DFT results

cubic Y2O3 [Ia-3], Al on Y's site next to a vacancy of O, charge +1, spin 1/2, on the Y site with 6 O at a mean 2.28 Å, about C1 symmetry, nucleus: Y with 5 O at 2.20 to 2.39 Å, 4.04 Å from the atom with the most spin
functional: HSE06
remark: hardly checked against measurements for such a metal; the orbital term is left out, and may be large; the isotropic part lacks core polarization
principal ⁸⁹Y hyperfine value (smallest in size): -58.4 MHz
principal ⁸⁹Y hyperfine value (middle in size): -58.9 MHz
principal ⁸⁹Y hyperfine value (largest in size): -74.7 MHz